Computed values

densified amorphous SiO₂ network, one Cl2 molecule, at rest in the lowest-energy site of one cell, centered 2.75 Å from the nearest atom of the pristine glass, shortest contact Cl–O 2.80 Å by r2SCAN+rVV10 (remark: the glass is a bond-switching model; for the intact gas, which may also react with the glass) → molecular Bader charge 0.00 e, molecular bond length 1.976 Å, maximum atomic displacement of the glass 0.31 Å, E_strain (glass) 0.20 eV
amorphous InGaZnO₄ (a-InGaZnO₄), O atom (bonded to 1 In, 1 Ga and 2 Zn; 3.50 Å from the defect) at an O vacancy (charge 0; the missing O was bonded to 1 Ga and 3 Zn; nearest metals Ga at 1.5 Å, Zn at 1.5 Å, Zn at 2.6 Å, Zn at 2.7 Å and Ga at 3.6 Å) by r2SCAN (remark: such values missed their lab check; a learned potential made the glass) → nuclear quadrupole coupling constant C_Q of ¹⁷O -1.80 MHz, quadrupolar asymmetry parameter ηQ 0.47
HfSiO₄ (#141), v_Si, net magnetization 2 μB (q = -2), 1 μB (q = -3) by r2SCAN (remark: one charge is never the lowest (negative U); the spin is unsure) → configuration coordinate displacement ΔQ for the -2/-3 transition 4.29 amu^½ Å, maximum atomic displacement between charge states -2 and -3 0.25 Å
CH₃O(a) → HCHO(a) + H(a) on the Ru(0001) facet by harmonic transition-state theory on RPBE//rev-vdW-DF2 → log10(k1/s⁻¹), forward step, T = 200 °C 5.6, log10(k1/s⁻¹), forward step, T = 300 °C 6.9, log10(k1/s⁻¹), forward step, T = 400 °C 7.8, 300 °C reverse rate constant per site at unit coverages, log10(k/s⁻¹) 7.4
BSG (Si₃₀B₈O₇₂, B:Si = 4:15), one Ar atom, guest in the most stable position of one cell, its centre 3.02 Å from the nearest atom of the empty glass, nearest guest–host pair Ar–O at 3.20 Å by r2SCAN+rVV10 (remark: not checked against measurements; the glass is a bond-switching model) → binding energy of the dissolved species in the host (free gas as zero, negative if bound) -0.25 eV, E_sol(with ZPE) − E_sol(without ZPE) 0.01 eV
hydroxylated h-La₂O₃(0001) with 10.0 OH nm⁻², inhibitor layer of (dimethylamino)trimethylsilane (bound by SiMe3(NMe2) + H* → SiC3H9* + C2H7N), supercell area of 1.20 nm² by HSE06-D3(BJ)//r2SCAN+rVV10 (remark: r2SCAN+rVV10 missed its lab check on layers' densities and losses; the slab has a lower form; this layer may not form) → reaction energy per added molecule from 0 to 0.8 per nm² -1.33 eV, reaction energy per added molecule from 0.8 to 1.7 per nm² -1.36 eV, reaction energy per added molecule from 1.7 to 2.5 per nm² -1.39 eV, reaction energy per added molecule from 2.5 to 3.3 per nm² -0.13 eV
bare (1̄11) surface of monoclinic HfO₂, F atom (in F5Mo; bonded to Mo, and to Hf of the surface; one of 2 alike) of the adsorbed product of the step MoF6 → MoF5* + F*, at a coverage of 0.76/nm² by r2SCAN+rVV10 (remark: the product may have lower forms) → length of the F–Mo bond 2.09 Å, interatomic distance of the F-Hf bond (adsorbate to substrate) 2.08 Å, z − z(top heavy atom of the adsorbate-free surface) 0.7 Å
reaction [Ti(OH)₄(H₂O)₂] + C₆H₉N₃O₂ ⇌ [Ti(C₆H₈N₃O₂)(OH)₃] + 3 H₂O in aqueous solution, ligand, in any protonation state: L-histidinate by ωB97M-V/SMD//B3LYP-D4 with 12 explicit outer waters (remark: not checked against measurements, and ωB97M-V/SMD's mean absolute error on binding constants is 1.8 log units) → decimal logarithm of the equilibrium constant K at 25 °C 8.0, standard Gibbs energy of reaction (ΔrG°) at 25 °C -45.9 kJ mol⁻¹